DFT results

According to DFT (r2SCAN), a (011) slab of MnP-type GePt has an E$_{ads}$(H) from r2SCAN of -0.23 eV, an E$_{ads}$(S) from r2SCAN of -0.28 eV and a r2SCAN adsorption energy of H relative to that of S of 0.05 eV.
According to DFT (r2SCAN), LiO$_2$Pr (space group P2$_1$/c) has a density of 5.87 g/cm3 and a decomposition energy (negative if stable) of -7 meV atom⁻¹.
At the DFT (r2SCAN) level, Li29Zn2O(CN2)15(NH2) (space group Cm) shows an atomic volume of 11.8 A^3/atom.
According to r2SCAN+rVV10, averaged at 300 K, xenotime-type AsHoO$_4$ has a ⟨m$_h$*⟩ of 2.96 m0.
At the hybrid DFT (HSE06) level, Cu2BeSiTe4 (space group Pmn21) shows an atomic volume of 25.2 A^3/atom.
At the DFT-PBEsol level, LiRuAl2 (space group P4/mmm) shows an atomic volume of 13.8 A^3/atom.
At the DFT (r2SCAN) level, a (100) slab of Al$_{16}$CuGa$_7$In$_8$O$_{48}$ (space group P2) shows a surface formation energy of 0.63 J m⁻².
At the r2SCAN+rVV10 level, In$_5$LiSe$_8$ (space group F$\bar{4}$3m) shows a density of 5.60 g/cm3, a decomposition energy (negative if stable) of -5 meV atom⁻¹ and a crystal binding energy relative to isolated atoms of 3.38 eV atom⁻¹.